First-principles data

- V_O near the a-Al2O3/a-SiO2 interface, d = 1.2 Å from interface 1 into a-Al2O3, local coordination 3 × Al: HSE06 (remark: one site in one model; a nearby site is lower; a lower state of another sort isn't counted; includes a wider rearrangement of the stack; a lower structure may be missing; this method missed its lab check) E_t − E_v (+2/0), a-Al2O3 3.61 eV, thermodynamic transition level (+2/0), energy below the conduction band minimum of amorphous Al2O3 1.83 eV, E_t − E_v (+2/0), a-SiO2 4.13 eV, thermodynamic transition level (+2/0), energy below the conduction band minimum of amorphous SiO2 3.34 eV